Computed values

brannerite-type ZnV$_{2}$O$_{6}$ by r²SCAN => formation energy per atom -2.3 eV per atom
F on Si(111) at −2% strain by VASP (PBE) => E$_{grafting}$ -0.831 eV per site
MOS stack (gate TiC, dielectric 2.5 nm HfO$_{2}$, IL 0.7 nm SiO$_{2}$) with 3 N and 1 O at the second plane and with 3 of the O-plane sites and 4 of the contact-plane sites unoccupied by GGA-PBEsol => work of separation (WoS) 10.9 J/m2
WSe$_{2}$ doped to 10^20.7 cm⁻³ with niobium and grown at 1100 °C with the anion chemical potential a fraction 0.65 of the way from the anion-poor to the anion-rich limit by VASP (PBEsol) => log10 of the p-type carrier density in 1/cm³ 20.70, E$_{A}$ − E$_{V}$ 0.0789 eV, log10 dopant solubility [cm^-3] 21.23, chemical-potential supersaturation -0.383 eV
GaAlO$_{3}$ (No. 161) by r²SCAN => hydrogenic donor ionization energy E$_{D}$ 43.58 meV, hydrogenic donor radius 13.7 Å, static relative permittivity ε$_{r}$ screening a point charge 11.9
PrThAl$_{4}$ (No. 191), interstitial H atom (H$_\text{i}$) by r²SCAN (remark: 4f moments left out) => binding energy of an extra hydrogen atom to the host lattice 0.47 eV, relaxation volume Ω$_{rel}$ of an interstitial hydrogen atom -2.4 Å3, total magnetic moment of the cell with one extra H atom relative to the pristine cell 0.00 Bohr magnetons
Li2ThN2 (P-3m1), (01-13) surface by r²SCAN => surface energy σ 1.0 J/m2
Al$_{40}$Ga$_{8}$N$_{48}$:S at a strain of −1% by HSE (32% exact exchange) with Kumagai-Oba charge correction => (+/−) CTL depth 0.243 eV, optical ionization energy 1.39 eV
Re$_{2}$B(001) (No. 140) by GGA-PBE => surface energy σ 2.3 J/m2
Ti5CuSn3 (P63/mcm) by LDA => D$_{calc}$ 7.24 g/cm^3, DOS(E$_{F}$) 0.94 per eV per atom
Ba$_{3}$PtO(101) (No. 62) by r2SCAN+rVV10 => surface energy σ 0.6 J/m2
CsYBe$_{4}$N$_{4}$ (No. 125) by r2SCAN+rVV10 => V/N 13 Å3/atom
HfSnS$_{3}$(001) (No. 62) by r2SCAN+rVV10 => ionization potential (IP) 5.7 eV
Rb$_{6}$K$_{2}$Nb$_{2}$O$_{9}$ (No. 2) by LDA => calculated lowest direct bandgap 1.70 eV
Hg$_{2}$Ta$_{2}$O$_{7}$ pyrochlore by r2SCAN+rVV10 => formation energy per atom -2.2 eV per atom
SrAlH$_{4}$I (No. 2) by r²SCAN => formation energy per atom -0.6 eV per atom
LiMgHf$_{2}$Sn$_{2}$ (No. 115) by GGA-PBE => net magnetic moment μ 0.0 Bohr magnetons per atom
SrPrAl4 (F-43m) by r²SCAN => V/N 22 Å3/atom
Sr2AsI (R-3m) by r2SCAN+rVV10 => net magnetic moment μ 0.0 Bohr magnetons per atom
GaAlS$_{3}$ (No. 12) by HSE06+D3 => net magnetic moment μ 0.0 Bohr magnetons per atom
GaAlSeS$_{2}$ (No. 166) by optB86b-vdW => D$_{calc}$ 3.74 g/cm^3, formation energy with respect to competing phases 41 meV/atom
MoS$_{2}$ doped to 10^19.42 cm⁻³ with tantalum and grown at 1100 °C with the anion chemical potential a fraction 1 of the way from the anion-poor to the anion-rich limit by HSE06 defect energies with mass action => log10 of the p-type carrier density in 1/cm³ 18.25, log10 dopant solubility [cm^-3] 20.62, chemical-potential supersaturation -0.840 eV
NaAuSn (Pnma), (011) surface by r²SCAN => surface energy σ 0.6 J/m2
delafossite CuScO2 (R-3m) by r²SCAN => net magnetic moment μ 0.0 Bohr magnetons per atom
Ag(100)|MgO|NiO|MgO at −1.5% strain by VASP (PBE+U) => work function Φ 2.96 eV, E$_{ord}$ 63.3 meV, work of separation (WoS) 0.332 J/m2
AlZrTe (No. 129) by r2SCAN+rVV10 => formation energy per atom -0.7 eV per atom
In$_{4}$PAs$_{3}$ on −1%-strained Al$_{3}$GaSb$_{4}$ (cation first) by our DFT code (LDA) (remark: positive if it keeps its carrier in the second material) => VBO 0.287 eV, CB offset -0.906 eV
CoAuO$_{2}$(01$\bar{1}$2) (No. 166), no spin by r²SCAN => surface energy σ 1.2 J/m2
Ca$_{6}$WH$_{12}$ (No. 148) by r2SCAN+rVV10 => D$_{calc}$ 3.03 g/cm^3, formation energy with respect to competing phases 154 meV/atom, E$_{coh}$ per atom 3.12 eV per atom
Na$_{8}$(O$_{2}$)(PO$_{4}$)$_{2}$ (No. 12) by HSE06 => calculated lowest direct bandgap 4.59 eV
phosphorus-doped GaSe with a dopant concentration of 10^20.5 cm⁻³, annealed at 500 °C after growth at 850 °C, an anion share of 1 and a hydrogen partial pressure of 10^0 bar by VASP (PBEsol with hybrid band edges) => log10 of the p-type carrier density in 1/cm³ 18.93, log10 of the compensating charge density in cm⁻³ 18.38, chemical-potential supersaturation 0.557 eV
Mg$_{2}$HfTa$_{6}$O$_{11}$ (No. 164) by r²SCAN => bulk elastic modulus 211 GPa